Calculated properties

## In-Ga-O in the amorphous phase (In:Ga at. ratio 1:1), O atom (bonded to 2 In and 1 Ga; 3.34 Å from the defect) at an O vacancy with one H 3.7 Å away (charge -1; as H on metal; the missing O was bonded to 1 In and 2 Ga; the metals nearest to the vacant site are In at 1.5 Å, In at 2.0 Å, In at 2.4 Å, In at 3.3 Å and Ga at 3.3 Å)
r2SCAN meta-GGA results
remark: such values missed their lab check; a learned potential made the glass; it may ionize in a larger cell; metals trap two of the electrons, and in HSE06 such forms are almost never as stable as charge +1
¹⁷O QCC (C_Q): 5.08 MHz
quadrupolar asymmetry: 0.28

## amorphous In-Ga-Zn oxide (In:Ga:Zn = 3:2:1), O atom (bonded to 4 In at 2.13 to 2.32 Å), defect-free, quenched sample 8
LAK on r²SCAN geometries results
remark: such values missed their lab check; a learned potential made the glass
¹⁷O QCC (C_Q): 2.31 MHz

## amorphous-phase Ga2O3, O atom (bonded to 3 Ga; 2.36 Å from the defect) at an O vacancy holding one H (charge -1; as H on metal; the missing O was bonded to 3 Ga; nearest metals Ga at 1.4 Å, Ga at 1.7 Å, Ga at 2.1 Å, Ga at 3.1 Å and Ga at 3.5 Å)
LAK on r²SCAN geometries results
remark: such values missed their lab check; a learned potential made the glass; metals trap two of the electrons
¹⁷O QCC (C_Q): 5.14 MHz

## In-Zn-O in the amorphous phase (In:Zn at. ratio 5:1), O atom (bonded to 1 In and 2 Zn; 2.88 Å from the defect) at interstitial H (charge -1; as H on metal; nearest metals Zn at 1.7 Å, In at 2.2 Å, In at 2.4 Å, Zn at 3.1 Å and In at 3.1 Å)
LAK on r²SCAN geometries results
remark: such values missed their lab check; a learned potential made the glass; usually not the lowest form at this charge; includes a lasting rearrangement of the glass
¹⁷O QCC (C_Q): 4.47 MHz

## amorphous In-Ga-Zn oxide (In:Ga:Zn = 4:1:1), O atom (bonded to 4 In at 2.16 to 2.41 Å), defect-free, quenched sample 5
LAK on r²SCAN geometries results
remark: such values missed their lab check; a learned potential made the glass; the sign means little, as η is near 1
¹⁷O QCC (C_Q): 1.54 MHz

## In-Ga-O in the amorphous phase (In:Ga at. ratio 1:5), O atom (bonded to 2 In and 2 Ga; 3.36 Å from the defect) at an O vacancy holding one H (charge +1; as H on metal; the missing O was bonded to 1 In and 2 Ga; nearest metals Ga at 1.7 Å, In at 2.1 Å, Ga at 2.3 Å, Ga at 3.2 Å and Ga at 3.4 Å)
r2SCAN meta-GGA results
remark: such values missed their lab check; a learned potential made the glass
¹⁷O QCC (C_Q): 2.79 MHz
quadrupolar asymmetry: 0.29

## amorphous In-Zn oxide (In:Zn = 2:1), O atom (bonded to 4 In; 2.59 Å from the defect) at an O vacancy with one H 4.4 Å away (charge -1; as H on metal; the missing O was bonded to 2 In and 2 Zn; the metals nearest to the vacant site are In at 1.8 Å, In at 2.0 Å, Zn at 2.2 Å, Zn at 3.2 Å and In at 3.5 Å)
HSE06 on r²SCAN geometries results
remark: such values missed their lab check; a learned potential made the glass; the structure isn't a minimum in HSE06; it may ionize in a larger cell; metals trap two of the electrons, and in HSE06 such forms are almost never as stable as charge +1
¹⁷O QCC (C_Q): -1.41 MHz

## InGaZnO4 (amorphous, quench rate = 3 K/ps), O atom (bonded to 3 In and 1 Ga; 3.27 Å from the defect) at an O vacancy with one H 2.3 Å away (charge -1; as H on metal; the missing O was bonded to 2 In and 1 Ga; the metals nearest to the vacant site are Ga at 1.4 Å, In at 1.8 Å, In at 2.2 Å, Ga at 3.3 Å and Zn at 3.5 Å)
LAK on r²SCAN geometries results
remark: such values missed their lab check; a learned potential made the glass; metals trap two of the electrons, and in HSE06 such forms are almost never as stable as charge +1
¹⁷O QCC (C_Q): 3.58 MHz

## Ga-Zn-O in the amorphous phase (Ga:Zn at. ratio 2:1), O atom (bonded to 3 Ga; 3.33 Å from the defect) at interstitial H (charge +1; as a hydroxyl; nearest metals Zn at 2.3 Å, Ga at 2.4 Å, Zn at 2.8 Å, Ga at 3.0 Å and Ga at 3.1 Å)
LAK on r²SCAN geometries results
remark: such values missed their lab check; a learned potential made the glass
¹⁷O QCC (C_Q): 5.33 MHz

## Ga-Zn-O in the amorphous phase (Ga:Zn at. ratio 1:5), O atom (bonded to 4 Zn at 1.93 to 2.03 Å), quenched structure 7, no defects
LAK on r²SCAN geometries results
remark: such values missed their lab check; a learned potential made the glass
¹⁷O QCC (C_Q): -1.81 MHz

## Ga-Zn-O in the amorphous phase (Ga:Zn at. ratio 1:2), O atom (bonded to 2 Ga and 1 Zn at 1.84 to 1.95 Å) (the lower in coupling of 2 such), quenched structure 4, no defects
LAK on r²SCAN geometries results
remark: such values missed their lab check; a learned potential made the glass
¹⁷O QCC (C_Q): 3.51 MHz

## In-Zn-O in the amorphous phase (In:Zn at. ratio 1:2), O atom (bonded to 1 In and 3 Zn; 3.59 Å from the defect) at an O vacancy holding one H (charge -1; as H on metal; the missing O was bonded to 4 Zn; nearest metals Zn at 1.7 Å, Zn at 1.7 Å, Zn at 1.9 Å, Zn at 2.3 Å and Zn at 3.2 Å)
LAK on r²SCAN geometries results
remark: such values missed their lab check; a learned potential made the glass; it may ionize in a larger cell; metals trap two of the electrons, and in HSE06 such forms are almost never as stable as charge +1
¹⁷O QCC (C_Q): 3.07 MHz